Computed values

## Br2 Cu3 O4 Sr2 (I4/mmm)
GGA-PBEsol results
remark: doubtful
density of states N(E) averaged over approximately EF ± 0.4 eV: 0.307 states/eV per atom
highest spin magnetic moment among all atomic sites: 0.001 μ_B
spin polarisation in the vicinity of the Fermi level: 9.89 %